r2SCAN run on Si substituting for Al at the coincidence interface of Al3Sc(111) with O-terminated α-quartz SiO2(0001), substituting on the most compressed Al site, one solute atom per 0.87 nm², matched at 3:4 surface cells, rotated by 30°, SiO2 strained by 1.7% and 1.7% (remark: not checked against measurements; an idealized interface, with no sites tried inside the SiO2; the partner has distorted; a lower structure may exist; the solute relaxes over 1 Å off that site) finished: segregation energy from substitutional solution in the Al3Sc bulk (negative when the solute is bound) = -0.60 eV
rev-vdW-DF2 run on interstitial oxygen just below the silicon-terminated (111) surface of CoSi2, 5 O adatoms per cell (10.1 nm⁻²), the most weakly bound one moved to its preferred site between 2.58 and 5.16 Å deep while the rest remain adsorbed (remark: this method missed its lab check on pure metals; the thin clean slab is slightly more stable with its upper planes slid; the layer reconstructs the surface, and other reconstructions may be lower; metastable, as a structure with a displaced host atom lies lower; reference state: metastable, as a structure with a displaced host atom lies lower) finished: energy relative to adsorbed O = 1.36 eV
DD-PBE0 on HSE06 geometries run on Si (silicon), substitutional B atom complexed with a substitutional Zn atom (B_Si–Zn_Si), charge 0, spin 1/2, about Cs symmetry, nucleus: Si with 4 Si at 2.35 to 2.37 Å, 2.35 Å from the atom with the most spin, mean of 2 alike (remark: the ground state is unsure; probably depends on the cell's size) finished: integrated spin magnetization in the atom's Voronoi volume = 0.034 electrons
rev-vdW-DF2 run on splitting of adsorbed N2 into 2 adsorbed nitrogen atoms on the rhodium (111) surface carrying 7.9 NH species per square nanometer, 1.01 nm² surface supercell (remark: not checked against measurements) finished: energy change of the surface reaction, each species adsorbed on its own = 1.67 eV
r2SCAN ΔSCF run on amorphous Al2O3 between Mo(110) electrodes, Mo atom (bonded to 3 Al at 2.63 to 3.09 Å and 10 Mo at 2.68 to 3.23 Å; in the electrode's outer plane) in a stack (remark: atoms' shifts narrowly missed their lab check; one small model of the interface; the stack has a lower, rebuilt form) finished: Mo 3d5/2 core-electron binding energy (CEBE) from the Fermi level, with one-line calibration to experiment = 227.91 eV, Mo 3d BE shift vs. the electrode-interior average = -0.16 eV
r2SCAN+rVV10 run on hydrogenated amorphous silicon carbonitride (SiCN:H) with 39% H (modelled as Si36N22C28H54), one NO molecule (remark: not checked against measurements; the glass is a bond-switching model; the search can miss sites where the gas takes an electron or reacts; in some cells the barrier is only a lower bound for its path, or the top is approximate, as no saddle converged) finished: 5-cell median of the bottleneck energy on the easiest permeation path through the glass, relative to the permeant in vacuum = 0.16 eV, median ZPE-corrected permeation barrier over 5 cells, from the free gas to the highest point of the easiest path through the amorphous network = 0.20 eV, median diffusion barrier over 5 cells (highest point on the lowest-barrier path through the glass, relative to the lowest-energy site) = 0.46 eV, zero-point-corrected migration barrier (maximum along the most favorable pathway through the glass, referenced to the deepest site, median of 5 simulation cells) = 0.47 eV
rev-vdW-DF2 run on reaction MoHCp2* → MoH(Cp)* + (Cp)* on Si-terminated Mo3Si(110) (remark: this method missed its lab check) finished: barrier height from the adsorbed reactant to the transition state = 0.11 eV
binary-encounter-Bethe (BEB) theory on Hartree-Fock orbitals with an ωB97M-V threshold run on gaseous V(NH2)2, name: diamidovanadium (remark: not checked against measurements; Hartree-Fock's electronic state may differ from DFT's) finished: maximum of the total ionization cross section σ_ion(E) for electron collisions = 9.33 Å², electron kinetic energy at the ionisation cross-section peak (E_peak) = 78 eV
r2SCAN+rVV10//rev-vdW-DF2 run on H2O on O-precovered Mo(110) (8.0 O/nm²), 1.12 nm² surface supercell (remark: the same calculation in rev-vdW-DF2 missed its lab check on clean surfaces) finished: adsorption energy E_ads (negative = bound) = -0.91 eV, adsorption energy penalty vs. the clean surface (positive = weaker binding) = -0.12 eV
PBEsol ΔSCF on r2SCAN geometries run on orthorhombic-phase Hf0.5Zr0.5O2 layer contacted on both sides by W(001), with oxygen added at 6.0 atoms nm⁻², W atom (bonded to 1 H at 1.97 Å, 2 O at 2.00 to 2.60 Å and 6 W at 2.68 to 3.29 Å; bonded to the added H; in the electrode's outer plane that the polarization points towards) at H on O's site (1.1 Å outside the electrode's outer plane that the polarization points towards) in a stack (remark: atoms' shifts narrowly missed their lab check; one small model of the interface; the stack has a lower, rebuilt form; includes a wider rearrangement of the stack) finished: W 4f7/2 core-electron binding energy (CEBE) from the Fermi level, with one-line calibration to experiment = 31.33 eV, W 4f core-level shift relative to the mean binding energy inside the defect-free electrode = 0.28 eV, initial-state part of ΔEB(W 4f) w.r.t. the mean EB of interior electrode sites with the defect absent = 0.45 eV, W 4f BE shift due to core-hole screening, relative to the mean line inside the electrode with the defect absent = -0.17 eV
ωB97M-V//ωB97X-D3(BJ) run on electron-induced heterolytic cleavage SnH(NH2)2 → Sn(NH2)2⁺ + H⁻ in the gas phase (remark: not checked against measurements) finished: thermodynamic threshold energy at 0 K = 8.78 eV
B2GP-PLYP-D3(BJ)//ωB97X-D3(BJ) run on gaseous SnCl3Br, name: bromotrichlorotin (remark: not checked against measurements) finished: IP_vert = 11.40 eV, ionization energy (adiabatic) = 10.81 eV, vertical electron affinity = 1.44 eV, electron affinity E(optimized neutral) − E(optimized anion) = 2.53 eV, vertical detachment energy (VDE) of the anion = 3.64 eV
CCSD(T)//ωB97X-D3(BJ) run on gas-phase DEA reaction TaO2Cl + e⁻ → TaO2⁻ + Cl (remark: not checked against measurements) finished: thermodynamic threshold energy at 0 K = 2.13 eV
ωB97M-V//ωB97X-D3(BJ) run on gaseous SiH2Cl2, name: dichlorosilane (DCS) finished: E(cation, optimized) − E(cation, neutral geometry) = -0.35 eV
r2SCAN-D4//rev-vdW-DF2 run on gaseous Ga2Cl4H2 in the saturated vapor over solid Ga2Cl4H2, molecular crystal, SG C2/c, 2 f.u./primitive cell (remark: the same calculation in rev-vdW-DF2 missed its lab check on differences between like compounds; melting and decomposition are ignored; a very soft mode may overstate the entropy and pressure) finished: mole fraction at the temperature giving a vapor pressure of 1 Torr = 1
transition-state theory on ωB97M-V//r2SCAN+rVV10 run on amorphous Ta2O5 with 4.7 OH per nm², reaction MoOCl4 → MoOCl3* + Cl* (with one of the surface's O pulled off it and onto the Mo), 1.27 nm² cell, gas at 10 Pa (remark: r2SCAN+rVV10 missed its lab check on sticking probabilities; a lower path may exist; includes a surface proton's move; one patch of a glass that a learned potential made; other bonds change too; the product can fall back, so it assumes a further step that takes 1 s; the slab has a lower form; with estimated vibrations) finished: base-10 logarithm of the per-site net rate in s⁻¹ at 150 °C, assuming no competing reactions = 4.2, base-10 logarithm of the per-site net rate in s⁻¹ at 250 °C, assuming no competing reactions = 4.0, base-10 logarithm of the per-site net rate in s⁻¹ at 350 °C, assuming no competing reactions = 2.7, base-10 logarithm of the per-site net rate in s⁻¹ at 450 °C, assuming no competing reactions = 0.4
r2SCAN + a Boltzmann size-effect model run on FeB-type TiSi [Pnma], (101) top surface, current in that plane and perpendicular to [010], single crystal with fully diffuse surfaces (remark: not checked against measurements; its bulk resistivity comes from a calculation that missed its lab check) finished: thin-film resistivity at 295 K and 5 nm thickness = 51.8 μΩ cm, thin-film resistivity at 295 K and 10 nm thickness = 37.3 μΩ cm, thin-film resistivity at 295 K and 20 nm thickness = 29.0 μΩ cm
r2SCAN with HSE06 band edges run on HfSiO4 (hafnium silicate) [I4_1/amd, No. 141], O-site S (S_O) (remark: the host's gap may be too narrow; the carriers probably lie mostly on the host's atoms) finished: transition level (−2/0) above Ev = 6.05 eV, transition level (−2/0) below Ec = 1.19 eV
ωB97M-V/SMD//B3LYP-D4 run on the aqueous cleavage of the Ge-F bond of Ge(OH)3-F by water, 3 further explicit waters, in pure water, associative path (remark: this method missed its lab check) finished: gas-phase electronic term ΔE‡_gas of the Gibbs energy of activation at 25 °C = -15.8 kJ/mol, continuum solvation contribution to ΔG‡ at 25 °C = 7.1 kJ/mol, ΔZPE‡ at 25 °C = 2.8 kJ/mol, thermal enthalpy correction to ΔG‡ (excluding ZPE) at 25 °C = -3.4 kJ/mol, entropic contribution (−TΔS‡) to the Gibbs free energy of activation at 25 °C = 49.7 kJ/mol
HSE06 on r2SCAN geometries run on amorphous 3:1:2 indium-gallium-zinc oxide, O atom (bonded to 4 In; 3.50 Å from the defect) at an O vacancy (charge +2; the missing O was bonded to 3 In; nearest metals In at 2.1 Å, In at 2.2 Å, In at 2.6 Å, In at 2.7 Å and Zn at 3.6 Å) (remark: such values missed their lab check; a learned potential made the glass) finished: ¹⁷O quadrupolar coupling constant C_Q = -2.65 MHz
r2SCAN+rVV10 run on Pca2₁ Hf0.5Zr0.5O2 with Lu on 12.5% and Nb on 12.5% of the cation sites, zero stress, single Hf12Zr12Lu4Nb4O64 SQS, homogeneous polarization switching via the tetragonal phase (remark: not checked against measurements) finished: activation barrier for ferroelectric switching = 44.2 meV per formula unit, reaction energy of polarization switching, E_final − E_initial, without dopant rearrangement = -2.9 meV per formula unit, ½ΔP on switching, c-axis component = 54.2 μC/cm2
ωB97M-V//ωB97X-D3(BJ) run on reactant-side complex along the gas-phase abstraction path from WOCl4 + SiH3 to WOCl3 + SiH3Cl, doublet spin state (remark: not checked against measurements; strong spin-orbit coupling is left out) finished: ΔH(298 K) relative to separated reactants = -12.4 kJ/mol
PBEsol (partly with r2SCAN force constants) + T-matrix run on zinc-blende AlP [F-43m], O on P's site, charge -1, O relaxed off the site (remark: not checked against measurements; the defect's scattering is probably a little low; a weak resonance can come from the cell's size) finished: resonance frequency for phonon scattering = 6.0 THz
r2SCAN+rVV10 run on Hf0.5Zr0.5O2:Fe (Pca2₁, 6.25% cation-site substitution, 1.56% of O sites vacant for charge balance), fully relaxed, single Hf15Zr15Fe2O63 SQS finished: ECN of O = 3.4, average length of bonds to O = 2.127 angstrom